Calculated properties

binary-encounter-Bethe (BEB) theory on G0W0 levels//ωB97X-D3(BJ) predicts that gaseous Se(NH2)(NHtBu) (name: amido(tert-butylamido)selenium) (remark: not checked against measurements) has an electron-impact ionization rate constant (Maxwellian EEDF, Te = 2 eV) of 7.8e-16 m³/s, an electron-impact ionization rate constant (Maxwellian EEDF, Te = 3 eV) of 5.4e-15 m³/s, an electron-impact ionization rate constant (Maxwellian EEDF, Te = 5 eV) of 3.2e-14 m³/s and an electron-impact ionization rate constant (Maxwellian EEDF, Te = 10 eV) of 1.6e-13 m³/s.